Formula  Symmetry  System  Theory  Result
Hg2Ge2PAs3  P1  C2 order with 50% unlike pairs  GGA-PBEsol  V/N 24.4 Å3/atom
monoclinic C₆H₄S₄  P2₁/c  at 4.5 GPa  r²SCAN+D3(BJ)-ATM  computed smallest direct gap 0.994 eV